Simulation summary

Within DFT (PBE), In₂GaAsSb₂ in P3m1 (-1% uniaxial strain along [1-100]) is found to have an elastic strain energy of 0.445 meV atom⁻¹ and a uniaxial stress (+ tensile, − compressive) of -0.530 GPa.

orthorhombic barium metaplumbate (+1% uniaxial strain along [100], other dimensions held) was studied in DFT (PBEsol), where its elastic strain energy equals 0.718 meV atom⁻¹ and its uniaxial stress (+ tensile, − compressive) equals 1.865 GPa.

Within PET-OMat-S+D3(BJ) (machine-learned potential), ordered Mg₀.₁₂₅Zn₀.₈₇₅O in Cm (+2% uniaxial strain along [100]) is found to have an elastic strain energy of 2.055 meV atom⁻¹ and a uniaxial stress (+ tensile, − compressive) of 2.665 GPa.

Within PET-MAD-S 1.6 (machine-learned potential), a nanosheet of GST124 (+1.5% biaxial strain in its plane) is found to have an elastic strain energy of 2.739 meV atom⁻¹ and a mean normal membrane stress (tension positive) of 1.291 N/m.

rock-salt sodium iodide (-3% uniaxial strain along [111]) was studied in MACE-MPA-0 (machine-learned potential), where its elastic strain energy equals 1.681 meV atom⁻¹ and its uniaxial stress (+ tensile, − compressive) equals -0.498 GPa.

Within DFT (PBEsol), antifluorite potassium hexachlorostannate (-1% uniaxial strain along [111]) is found to have an elastic strain energy of 0.261 meV atom⁻¹ and a uniaxial stress (+ tensile, − compressive) of -0.239 GPa.

Within SevenNet-0 (machine-learned potential), InBP₂ in P4̄m2 (+3% biaxial strain in the (001) plane) is found to have an elastic strain energy of 5.148 meV atom⁻¹ and an average in-plane stress (tensile positive) of 1.922 GPa.

Within Tersoff (force field), zinc-blende Si₀.₅Ge₀.₅ (+2.25% shear strain between [110] and [001]) is found to have an elastic strain energy of 2.340 meV atom⁻¹ and a shearing stress of 1.565 GPa.

CoCu in Pmm2 (-1.5% biaxial strain in the (001) plane) was studied in MEAM (force field), where its elastic strain energy equals 4.217 meV atom⁻¹ and its average in-plane stress (tensile positive) equals -4.117 GPa.

Within SevenNet-l3i5 (machine-learned potential), ordered Hf₁.₅Zr₁.₅O in C2 (-1% biaxial strain in the (001) plane) is found to have an elastic strain energy of 2.075 meV atom⁻¹ and an average in-plane stress (tensile positive) of -1.872 GPa.

Ni₂Al in P3̄m1 (+4.5% uniaxial strain along [11-20]) was studied in EAM (force field), where its elastic strain energy equals 10.53 meV atom⁻¹ and its uniaxial stress (+ tensile, − compressive) equals 7.021 GPa.

Within Stillinger-Weber (force field), Zn3STe2 in Cm (+3% biaxial strain in the (010) plane) is found to have an elastic strain energy of 18.05 meV atom⁻¹ and an average in-plane stress (tensile positive) of 3.613 GPa.

SnWO₅ in Amm2 (+2% biaxial strain in the (010) plane, other dimensions held) was studied in MACE-MPA-0 (machine-learned potential), where its elastic strain energy equals 14.52 meV atom⁻¹ and its average in-plane stress (tensile positive) equals 7.460 GPa.

Within vdW-DF-cx, lead zirconate in Amm2 (+1.5% uniaxial strain along [010]) is found to have an elastic strain energy of 1.800 meV atom⁻¹ and a uniaxial stress (+ tensile, − compressive) of 2.719 GPa.

Mn₃ZnN in Pm3̄m (-1% biaxial strain in the (001) plane) was studied in PET-OMat-S (machine-learned potential), where its elastic strain energy equals 1.718 meV atom⁻¹ and its average in-plane stress (tensile positive) equals -2.728 GPa.

Within DFT-LDA, Sc₂AlN₃ in I4/mmm (+1.2% biaxial strain in the (110) plane) is found to have an elastic strain energy of 4.142 meV atom⁻¹ and an average in-plane stress (tensile positive) of 5.581 GPa.

Within GFN1-xTB (tight binding), Ga₃Al₃As₅Sb in P3m1 (+3% biaxial strain in the (10-10) plane) is found to have an elastic strain energy of 13.33 meV atom⁻¹ and an average in-plane stress (tensile positive) of 2.965 GPa.

ordered In₀.₇₅Ga₀.₂₅P in P4̄m2 (+1.6% biaxial strain in the (001) plane) was studied in MACE-MPA-0+D3(BJ) (machine-learned potential), where its elastic strain energy equals 3.332 meV atom⁻¹ and its average in-plane stress (tensile positive) equals 1.320 GPa.

ordered Hf₀.₈Zr₀.₂N in I4/mmm (+2% biaxial strain in the (001) plane, other dimensions held) was studied in PET-MAD-S 1.6 (machine-learned potential), where its elastic strain energy equals 16.15 meV atom⁻¹ and its average in-plane stress (tensile positive) equals 10.43 GPa.

wurtzite GaP in P63mc (-0.75% biaxial strain in the (0001) plane) was studied in PET-OMat-S (machine-learned potential), where its elastic strain energy equals 1.352 meV atom⁻¹ and its average in-plane stress (tensile positive) equals -1.389 GPa.

Within PET-OMat-S+D3(BJ) (machine-learned potential), ordered InP₀.₅As₀.₅ in F4̄3m (-2.4% biaxial strain in the (001) plane, other dimensions held) is found to have an elastic strain energy of 13.35 meV atom⁻¹ and an average in-plane stress (tensile positive) of -3.455 GPa.

Within DFT (PBE), InGa₂AlAs₄ in R3m (-3% uniaxial strain along [0001]) is found to have an elastic strain energy of 8.060 meV atom⁻¹ and a uniaxial stress (+ tensile, − compressive) of -3.368 GPa.

Within PET-OMAD-S (machine-learned potential), ordered Sn₀.₅Ge₀.₅ in Fmmm (+1.5% shear strain between [010] and [100]) is found to have an elastic strain energy of 0.398 meV atom⁻¹ and a shearing stress of 0.370 GPa.

Within SevenNet-0 (machine-learned potential), HfNbIr₂O₈ in C2/m (+2% uniaxial strain along [001], other dimensions held) is found to have an elastic strain energy of 3.279 meV atom⁻¹ and a uniaxial stress (+ tensile, − compressive) of 4.371 GPa.

Within rigid-ion Morse (force field), ordered Mg₀.₂₅Zn₀.₇₅O in P3m1 (-1% uniaxial strain along [0001]) is found to have an elastic strain energy of 0.283 meV atom⁻¹ and a uniaxial stress (+ tensile, − compressive) of -0.745 GPa.

CrPbO₄ in Cmmm (-0.5% biaxial strain in the (001) plane) was studied in SevenNet-l3i5 (machine-learned potential), where its elastic strain energy equals 0.309 meV atom⁻¹ and its average in-plane stress (tensile positive) equals -0.839 GPa.

Within PET-OMat-S (machine-learned potential), Ti₃Ni₃Al₂ in Pm (+2% uniaxial strain along [001], other dimensions held) is found to have an elastic strain energy of 3.761 meV atom⁻¹ and a uniaxial stress (+ tensile, − compressive) of 4.233 GPa.

SiC in P3m1 (+3% biaxial strain in the (10-10) plane) was studied in EDIP (force field), where its elastic strain energy equals 27.26 meV atom⁻¹ and its average in-plane stress (tensile positive) equals 13.49 GPa.

In₃AlGa₂P₆ in P31m (+1% biaxial strain in the (0001) plane) was studied in PET-OMat-S (machine-learned potential), where its elastic strain energy equals 2.150 meV atom⁻¹ and its average in-plane stress (tensile positive) equals 1.444 GPa.

Within DFT (PBEsol), YScTa₂O₈ in P2 (+2% uniaxial strain along [010]) is found to have an elastic strain energy of 1.337 meV atom⁻¹ and a uniaxial stress (+ tensile, − compressive) of 2.015 GPa.

Within DFT (PBEsol), a sheet of WMoTe4 (+1.5% uniaxial strain in its plane, at right angles to a shortest lattice vector, other dimensions held) is found to have an elastic strain energy of 2.252 meV atom⁻¹ and a 2D uniaxial stress σ (positive in tension) of 1.341 N/m.

Within DFT (r2SCAN), AgCu₃O₂ in Cmce (+2% biaxial strain in the (001) plane, other dimensions held) (remark: doubtful) is found to have an elastic strain energy of 5.952 meV atom⁻¹.